Calculated properties

## La-Zn compound LaZn₃ (space group Pmmn), in the LaAl₃ lattice
rev-vdW-DF2 results
mean density of states in a window of roughly ±0.2 eV centred on EF: 0.851 states/eV per atom

## BaAu3Si (space group R3m)
PBEsol+SOC results
mean density of states in a window of roughly ±0.2 eV centred on EF: 0.326 states/eV per atom